Simulation summary

We ran r2SCAN+rVV10, with independent particles on CuTi4Se8 [C2/m] and found that its imaginary part of the film's refractive index at 365 nm is 1.86 and its Re(ñ) of the film at 365 nm is 3.06. We ran r2SCAN, with independent particles on LiBa2Ag3Bi4 [P4mm] and found that its imaginary part of the film's refractive index at 365 nm is 2.65 and its Re(ñ) of the film at 365 nm is 2.07.